First-principles data

collision-limit rate theory on PW6B95-D3(BJ)//ωB97X-D3(BJ) gives the reaction NiCl2 + (CH3)2NNH2 → Ni(CH3N(CH3)NH)Cl + HCl in the gas phase (remark: the same calculation in ωB97M-V missed its lab check on rates; no saddle was found, and the real rate may be far lower; a ground state's spin is unsure; the pair may be trapped as a complex) a log10 of an upper bound on the rate constant in cm³ molecule⁻¹ s⁻¹ (100 °C, high-pressure limit) of -15.0, a log10 of an upper bound on the rate constant in cm³ molecule⁻¹ s⁻¹ (200 °C, high-pressure limit) of -13.8, a log10 of an upper bound on the rate constant in cm³ molecule⁻¹ s⁻¹ (300 °C, high-pressure limit) of -13.0 and a log10 of an upper bound on the rate constant in cm³ molecule⁻¹ s⁻¹ (400 °C, high-pressure limit) of -12.4.
collision-limit rate theory on CCSD(T)//ωB97X-D3(BJ) gives the metathesis reaction HfF4 + In(CH3)3 → Hf(CH3)F3 + In(CH3)2F in the gas phase (remark: not checked against measurements; no saddle was found, and the real rate may be far lower) a log10 of an upper bound on the rate constant in cm³ molecule⁻¹ s⁻¹ (100 °C, high-pressure limit) of -22.8, a log10 of an upper bound on the rate constant in cm³ molecule⁻¹ s⁻¹ (200 °C, high-pressure limit) of -19.8, a log10 of an upper bound on the rate constant in cm³ molecule⁻¹ s⁻¹ (300 °C, high-pressure limit) of -17.9 and a log10 of an upper bound on the rate constant in cm³ molecule⁻¹ s⁻¹ (400 °C, high-pressure limit) of -16.5.
collision-limit rate theory on r2SCAN-D4//ωB97X-D3(BJ) predicts that the gas-phase ligand exchange Ni(tmeda)Cl2 + Al(CH3)3 → Ni(tmeda)(CH3)Cl + Al(CH3)2Cl (tmeda: tetramethylethylenediamine) (remark: not checked against measurements; no saddle was found, and the real rate may be far lower; a ground state's spin is unsure) has a log10 of an upper bound on the rate constant in cm³ molecule⁻¹ s⁻¹ (100 °C, high-pressure limit) of -12.3, a log10 of an upper bound on the rate constant in cm³ molecule⁻¹ s⁻¹ (200 °C, high-pressure limit) of -11.5, a log10 of an upper bound on the rate constant in cm³ molecule⁻¹ s⁻¹ (300 °C, high-pressure limit) of -11.0 and a log10 of an upper bound on the rate constant in cm³ molecule⁻¹ s⁻¹ (400 °C, high-pressure limit) of -10.6.
collision theory for hard spheres 5 Å across predicts that the gas-phase protolysis ScCl2F + HF → ScClF2 + HCl (remark: not checked against measurements; no saddle was found, and the real rate may be far lower) has a log10 of an upper bound on the rate constant in cm³ molecule⁻¹ s⁻¹ (100 °C, high-pressure limit) of -9.3, a log10 of an upper bound on the rate constant in cm³ molecule⁻¹ s⁻¹ (200 °C, high-pressure limit) of -9.2, a log10 of an upper bound on the rate constant in cm³ molecule⁻¹ s⁻¹ (300 °C, high-pressure limit) of -9.2 and a log10 of an upper bound on the rate constant in cm³ molecule⁻¹ s⁻¹ (400 °C, high-pressure limit) of -9.2.
collision-limit rate theory on ωB97M-V//ωB97X-D3(BJ) predicts that the gas-phase reaction Sc(CH3O)Br2 + CH3OH → Sc(CH3O)2Br + HBr (remark: this method missed its lab check on rates; no saddle was found, and the real rate may be far lower; the pair may be trapped as a complex) has a log10 of an upper bound on the rate constant in cm³ molecule⁻¹ s⁻¹ (100 °C, high-pressure limit) of -14.0, a log10 of an upper bound on the rate constant in cm³ molecule⁻¹ s⁻¹ (200 °C, high-pressure limit) of -13.1, a log10 of an upper bound on the rate constant in cm³ molecule⁻¹ s⁻¹ (300 °C, high-pressure limit) of -12.6 and a log10 of an upper bound on the rate constant in cm³ molecule⁻¹ s⁻¹ (400 °C, high-pressure limit) of -12.2.
collision-limit rate theory on PBE0-D3(BJ)//ωB97X-D3(BJ) predicts that the gas-phase protolysis YCl3 + (CH3)3CNH2 → Y((CH3)3CNH)Cl2 + HCl (remark: the same calculation in ωB97M-V missed its lab check on rates; no saddle was found, and the real rate may be far lower; the pair may be trapped as a complex) has a log10 of an upper bound on the rate constant in cm³ molecule⁻¹ s⁻¹ (100 °C, high-pressure limit) of -25.5, a log10 of an upper bound on the rate constant in cm³ molecule⁻¹ s⁻¹ (200 °C, high-pressure limit) of -22.3, a log10 of an upper bound on the rate constant in cm³ molecule⁻¹ s⁻¹ (300 °C, high-pressure limit) of -20.1 and a log10 of an upper bound on the rate constant in cm³ molecule⁻¹ s⁻¹ (400 °C, high-pressure limit) of -18.6.
collision-limit rate theory on r2SCAN-D4//ωB97X-D3(BJ) gives the gas-phase reaction ScBr2Cl + HCl → ScBrCl2 + HBr (remark: the same calculation in ωB97M-V missed its lab check on rates; no saddle was found, and the real rate may be far lower) a log10 of an upper bound on the rate constant in cm³ molecule⁻¹ s⁻¹ (100 °C, high-pressure limit) of -9.7, a log10 of an upper bound on the rate constant in cm³ molecule⁻¹ s⁻¹ (200 °C, high-pressure limit) of -9.7, a log10 of an upper bound on the rate constant in cm³ molecule⁻¹ s⁻¹ (300 °C, high-pressure limit) of -9.6 and a log10 of an upper bound on the rate constant in cm³ molecule⁻¹ s⁻¹ (400 °C, high-pressure limit) of -9.6.
collision-limit rate theory on ωB97M-V//ωB97X-D3(BJ) predicts that the metathesis reaction Hf(CH3)I3 + Al(CH3)3 → Hf(CH3)2I2 + Al(CH3)2I in the gas phase (remark: not checked against measurements; no saddle was found, and the real rate may be far lower) has a log10 of an upper bound on the rate constant in cm³ molecule⁻¹ s⁻¹ (100 °C, high-pressure limit) of -11.2, a log10 of an upper bound on the rate constant in cm³ molecule⁻¹ s⁻¹ (200 °C, high-pressure limit) of -10.5, a log10 of an upper bound on the rate constant in cm³ molecule⁻¹ s⁻¹ (300 °C, high-pressure limit) of -10.2 and a log10 of an upper bound on the rate constant in cm³ molecule⁻¹ s⁻¹ (400 °C, high-pressure limit) of -9.9.
collision-limit rate theory on CCSD(T)//ωB97X-D3(BJ) gives the gas-phase reaction In(OH)2Cl + H2O → In(OH)3 + HCl (remark: the same calculation in ωB97M-V missed its lab check on rates; no saddle was found, and the real rate may be far lower) a log10 of an upper bound on the rate constant in cm³ molecule⁻¹ s⁻¹ (100 °C, high-pressure limit) of -21.1, a log10 of an upper bound on the rate constant in cm³ molecule⁻¹ s⁻¹ (200 °C, high-pressure limit) of -18.6, a log10 of an upper bound on the rate constant in cm³ molecule⁻¹ s⁻¹ (300 °C, high-pressure limit) of -17.0 and a log10 of an upper bound on the rate constant in cm³ molecule⁻¹ s⁻¹ (400 °C, high-pressure limit) of -15.8.
collision-limit rate theory on PBE0-D3(BJ)//ωB97X-D3(BJ) predicts that the gas-phase reaction In(OH)2F + H2O → In(OH)3 + HF (remark: the same calculation in ωB97M-V missed its lab check on rates; no saddle was found, and the real rate may be far lower) has a log10 of an upper bound on the rate constant in cm³ molecule⁻¹ s⁻¹ (100 °C, high-pressure limit) of -14.1, a log10 of an upper bound on the rate constant in cm³ molecule⁻¹ s⁻¹ (200 °C, high-pressure limit) of -13.2, a log10 of an upper bound on the rate constant in cm³ molecule⁻¹ s⁻¹ (300 °C, high-pressure limit) of -12.5 and a log10 of an upper bound on the rate constant in cm³ molecule⁻¹ s⁻¹ (400 °C, high-pressure limit) of -12.0.
collision-limit rate theory on PW6B95-D3(BJ)//ωB97X-D3(BJ) predicts that the metathesis reaction Hf(CH3O)4 + GeH4 → HfH(CH3O)3 + GeH3OCH3 in the gas phase (remark: not checked against measurements; no saddle was found, and the real rate may be far lower) has a log10 of an upper bound on the rate constant in cm³ molecule⁻¹ s⁻¹ (100 °C, high-pressure limit) of -27.8, a log10 of an upper bound on the rate constant in cm³ molecule⁻¹ s⁻¹ (200 °C, high-pressure limit) of -23.3, a log10 of an upper bound on the rate constant in cm³ molecule⁻¹ s⁻¹ (300 °C, high-pressure limit) of -20.4 and a log10 of an upper bound on the rate constant in cm³ molecule⁻¹ s⁻¹ (400 °C, high-pressure limit) of -18.4.
collision-limit rate theory on PBE0-D3(BJ)//ωB97X-D3(BJ) gives the metathesis reaction TaF5 + Ga(CH3)3 → Ta(CH3)F4 + Ga(CH3)2F in the gas phase (remark: not checked against measurements; no saddle was found, and the real rate may be far lower) a log10 of an upper bound on the rate constant in cm³ molecule⁻¹ s⁻¹ (100 °C, high-pressure limit) of -13.2, a log10 of an upper bound on the rate constant in cm³ molecule⁻¹ s⁻¹ (200 °C, high-pressure limit) of -12.1, a log10 of an upper bound on the rate constant in cm³ molecule⁻¹ s⁻¹ (300 °C, high-pressure limit) of -11.5 and a log10 of an upper bound on the rate constant in cm³ molecule⁻¹ s⁻¹ (400 °C, high-pressure limit) of -11.0.
collision-limit rate theory on r2SCAN-D4//ωB97X-D3(BJ) gives the protolytic ligand substitution of InF3(g) with HN(CH3)2(g) that produces In(N(CH3)2)F2(g) and releases HF(g) (remark: the same calculation in ωB97M-V missed its lab check on rates; no saddle was found, and the real rate may be far lower; the pair may be trapped as a complex) a log10 of an upper bound on the rate constant in cm³ molecule⁻¹ s⁻¹ (100 °C, high-pressure limit) of -14.7, a log10 of an upper bound on the rate constant in cm³ molecule⁻¹ s⁻¹ (200 °C, high-pressure limit) of -13.7, a log10 of an upper bound on the rate constant in cm³ molecule⁻¹ s⁻¹ (300 °C, high-pressure limit) of -13.1 and a log10 of an upper bound on the rate constant in cm³ molecule⁻¹ s⁻¹ (400 °C, high-pressure limit) of -12.6.